DFT results

BaMnP2O7 [P-1] | r2SCAN+U | mass density 4.16 g/cm3 | energy relative to competing phases -7 meV atom⁻¹
LaNiO2(O2) [P-1] | r2SCAN+U | mass density 5.62 g/cm3 | energy relative to competing phases 169 meV atom⁻¹
Cs2Sb4S7 [C2/c] | r2SCAN+rVV10 | mass density 4.15 g/cm3 | energy relative to competing phases 13 meV atom⁻¹ | E_coh per atom 3.31 eV atom⁻¹
CuHg2InSe4 [I-42m] | r2SCAN+rVV10 | mass density 7.01 g/cm3 | energy relative to competing phases 11 meV atom⁻¹ | E_coh per atom 2.77 eV atom⁻¹
Cu2 Sn2 Y1 [P4/nmm] | r²SCAN | mass density 7.42 g/cm3 | energy relative to competing phases 48 meV atom⁻¹ | E_coh per atom 4.04 eV atom⁻¹ | DOS(E_F) 0.30 per eV per atom
dicalcium hexaborate [P21/c] | r²SCAN | mass density 2.89 g/cm3 | energy relative to competing phases -6 meV atom⁻¹ | E_coh per atom 6.68 eV atom⁻¹
O1 Sb1 Sc3 [Pm-3m] | r2SCAN+rVV10 | mass density 5.27 g/cm3 | energy relative to competing phases 214 meV atom⁻¹ | E_coh per atom 5.30 eV atom⁻¹ | DOS(E_F) 1.04 per eV per atom
Cs2BeO2 [P21/c] | r2SCAN+rVV10 | mass density 4.80 g/cm3 | energy relative to competing phases -14 meV atom⁻¹ | E_coh per atom 4.25 eV atom⁻¹